DFT results

Compound & Space group & Functional & Formation energy from the elements [eV per atom] \\
\hline
ThCu2 & P6/mmm & DFT (r2SCAN) & -0.18 \\
Sr2TmTaO6 & P21/c & DFT (r2SCAN) & -3.52 \\
Rb4Zn3F10 & I4/mmm & DFT (r2SCAN) & -2.83 \\
yttrium disulfide & C2/m & DFT (r2SCAN) & -2.00 \\
CsMgSb & P4/nmm & r2SCAN+rVV10 & -0.76 \\
Sr6YGa(BO3)6 & R-3 & DFT (r2SCAN) & -3.05 \\
Sr2ZrGeO6 & Fm-3m & DFT (r2SCAN) & -3.05 \\
Ga4SnO7 & Pmn21 & DFT (r2SCAN) & -1.88 \\